wurtzite ZnO (P63mc, #186) / an optimally tuned hybrid (PBE-based, with a spin-orbit correction) / calculated smallest vertical gap minus fundamental gap at the optimally tuned hybrid level 0.00 eV
cubic ordered Mg0.25Zn0.75S (P-43m, #215) / r2SCAN+rVV10 / formation energy from the elements -1.13 eV atom⁻¹
GaAsHBr (P3m1) / HSE06 / calculated band gap 1.98 eV
monoclinic Ni2FeF6 (P21/c, #14) / r2SCAN+U / maximum atomic magnetic moment μ_max 3.45 μB / μ_0M 0.00 T / ferromagnetic stabilization energy relative to the lowest competing magnetic order -20 meV per magnetic atom
rhombohedral ScAlO3 (R-3, #148) / G₀W₀@r2SCAN, with spin-orbit coupling where it matters, at 300 K / G0W0 hole density-of-states effective mass 9.86 m₀
tetragonal ScSbO4 (I41md, #109) / DD-r2SCANH with spin-orbit coupling / excess of the smallest direct bandgap over the fundamental bandgap at the DD-r2SCANH level 0.00 eV
monoclinic Tl4In8Sn3Te19 (C2, #5) / r2SCAN+rVV10 / shear modulus 10 GPa / modulus of elasticity in tension 25 GPa
cubic La4Ir6O19 (I23, #197) / r2SCAN / B_0 137 GPa
cubic Cu3MoO6 (Pa-3, #205), temperature: 300 / r2SCAN+U / r2SCAN+U BTE 4ph share of heat-carrying phonon scattering at room temperature 17.0 % / phonon mean free path at 50% cumulative lattice thermal conductivity at room temperature (BTE, r2SCAN+U) 58.8 nm
VC (P63/mmc) / r2SCAN / formation energy from the elements -0.53 eV atom⁻¹ [experimental value: VC (B1, Fm-3m): formation enthalpy -105.1 kJ/mol (298 K)]
cubic La3Ga3Cr2O12 (Ia-3d, #230) / r2SCAN+U (remark: the crystal is unstable) / energy released on reaction with ice 0.34 eV per molecule
tetragonal PrCr2Si2C (P4/mmm, #123) / r2SCAN (remark: 4f moments left out) / magnetization M 0.00 μB/atom